DFT results

pre-reactive complex for the protonolysis reaction Sn(NH<sub>2</sub>)<sub>2</sub>Cl<sub>2</sub> + NH<sub>3</sub> → Sn(NH<sub>2</sub>)<sub>3</sub>Cl + HCl in the gas phase, singlet by ωB97X-D3(BJ) → distance between the Sn and Cl atoms whose bond is broken in the reaction 2.42 angstrom, Sn-Cl MBO (bond broken on reaction) 0.83, distance between the H and N atoms whose bond is broken in the reaction 1.02 angstrom, H-N MBO (bond broken on reaction) 0.95, separation of the tin and nitrogen atoms between which the reaction forms a bond 2.22 angstrom, MBO of the Sn–N bond that forms in the reaction 0.53
bare Pt(111), ordered monolayer of the phosphonic acid C6H2F5O3P (R-PO(OH)2 → RPO3H* + ½ H2, R = pentafluorophenyl), 3 molecules per nm², 1 per cell by rev-vdW-DF2 (remark: this kind of calculation missed its lab check) → monolayer thickness d between the uppermost atoms of the uncoated substrate and of the molecules, neglecting H 8.2 angstrom
amorphous SiO2 with 1.4 free OH per nm², one impact of a neutral 25 eV O atom, incident along the normal, on a line that passes 0.34 Å from O 0.6 Å below the top and 1.46 Å from Si 1.2 Å below the top, slab at 0 K, at the moment of the greatest force on the projectile by DFT (r2SCAN) (remark: not checked against measurements; one trajectory, not a mean; a learned potential made the glass) → potential energy relative to the slab at rest and the projectile at infinity 10.71 eV
amorphous In-Ga-Zn-O (In:Ga:Zn = 3:1:1), In atom (bonded to 5 O at 2.08 to 2.28 Å), defect-free, quenched sample 8 by r2SCAN with semicore states (remark: such values missed their lab check, which had only other elements; a learned potential made the glass) → ¹¹⁵In C_Q 222 MHz
SiH<sub>3</sub>SiH<sub>2</sub>SiH<sub>2</sub> on Si-terminated tetragonal MoSi<sub>2</sub>(112) with 5.6 preadsorbed I atoms per nm², 1.24 nm² cell by rev-vdW-DF2 (remark: the surface itself rearranges; the layer rearranges into a higher form than its reference, and a lower one may exist; the search may have missed a lower arrangement of the layer) → shortest silicon-silicon bond from adsorbate to surface 2.38 angstrom, longest intra-adsorbate Si-H bond length 1.51 angstrom, d<sub>max</sub>(Si-Si) within the adsorbate 2.36 angstrom
a-In-Zn-O (cation ratio In:Zn = 2:1), In atom (neighbours O at 2.04, 2.05, 2.15, 2.31 and 2.34 Å; nearest metal In at 3.32 Å; 2.58 Å from the defect) at interstitial H (charge +1; as a hydroxyl; nearest metals In at 2.6 Å, In at 2.7 Å, In at 2.8 Å, In at 2.9 Å and In at 3.0 Å) by LAK on r2SCAN geometries (remark: such values missed their lab check, which had only other elements; a learned potential made the glass; the sign means little, as η is near 1) → ¹¹⁵In C_Q -396 MHz, η<sub>Q</sub> 0.98
the reaction Ir(C2H4)2(acac)* → Ir(CH3C(O)CC(CH3)O)(C2H4)2* + H* on Ir(111) precovered with 5.6 NH per nm², 1.61 nm² cell, acac: acetylacetonate by RPBE//rev-vdW-DF2 (remark: the layer has a lower arrangement that the search missed; the layer rearranges into a higher form than its reference, and a lower one may exist; the search may have missed a lower arrangement of the layer) → saddle-point energy with respect to the gaseous reactant 3.00 eV, change in transition-state energy from the clean surface, with both energies relative to the gas 2.06 eV
hexagonal tantalum mononitride in P-62m, La impurity, rich limits set by the pure elements or spontaneous vacancies, ignoring other compounds by DFT (r2SCAN) (remark: this method missed its lab check; may not be converged with the cell's size; this route is in doubt) → equilibrium E<sub>a</sub> for Ta-vacancy-assisted diffusion from the ground-state site, Ta-rich 7.53 eV, Q (V_Ta mechanism, equilibrium, N-rich, from the most stable site) 4.83 eV